First-principles data

| Formula | System | Method | Remark | Electron affinity (from the bulk band edge, mean of both faces) [eV] |
|---|---|---|---|---|
| free-standing (010) slab of polar orthorhombic (Pca21) Hf0.5Zr0.5O2 with 2 cation layers | polar axis c, Hf and Zr in alternate planes, bare | r2SCAN+rVV10 | not checked against measurements; it may have no barrier to the lower form; only metastable; the k-mesh can miss a band edge | 2.69 |